- Na$_5$CuO$_2$S (P4/mmm), Mg at the Cu position, 1-in-4 replacement: DD-r²SCANH calculated largest E$_g$ near the Fermi energy 2.048 eV, calculated E$_{gap}$ (HOMO-LUMO) 1.389 eV, net magnetic moment of the simulation cell (spin only) 1 μB, max. atomic spin moment m$_s$ 0.061 μB